Computed values

| Compound | Space group | Case | Theory | Remark | Result |
|---|---|---|---|---|---|
| orthorhombic titanium disilicide | Cmcm | Si-site P (PSi), 4c silicon site, first neighbor another silicon atom 2.38 Å away | PBEsol + defect scattering theory | not checked against measurements | isotropic average of the dilute-limit defect resistivity per at.% 3.17 μΩ cm per at.% |
| NiAl | Pm-3m | Mg on Al's site | r2SCAN + defect scattering theory | not checked against measurements | dilute-limit defect resistivity per at.% 0.816 μΩ cm per at.% |
| cubic gold | Fm$\bar{3}$m | substitutional Ir (IrAu) | PBEsol + defect scattering theory | spin-orbit coupling would change it | dilute-limit defect resistivity per at.% 3.97 μΩ cm per at.% |
| AlCu$_3$ | No. 59 | Cl dopant on an Al site, cell chosen so that a < b | RPBE + defect scattering theory | not checked against measurements | isotropic average of the dilute-limit defect resistivity per at.% 13.5 μΩ cm per at.% |